{"compound": "InN2Sc", "space_group": "P-4m2", "system": "-2% biaxial strain in the (001) plane", "method": "DFT (PBEsol)", "ε_zz (z normal to the (001) plane) [%]": 2.829}
{"compound": "rutile O2Sn", "space_group": "P4_2/mnm", "system": "+1.5% biaxial strain in the (001) plane", "method": "DFT (PBEsol)", "ε_zz (z normal to the (001) plane) [%]": -1.000}
{"compound": "As2BGa", "space_group": "P-4m2", "system": "+2% biaxial strain in the (001) plane", "method": "DFT (PBEsol)", "ε_zz (z normal to the (001) plane) [%]": -1.406}
{"compound": "Br4K2Pt", "space_group": "P4/mmm", "system": "+1% biaxial strain in the (001) plane", "method": "r2SCAN meta-GGA", "ε_zz (z normal to the (001) plane) [%]": -0.603}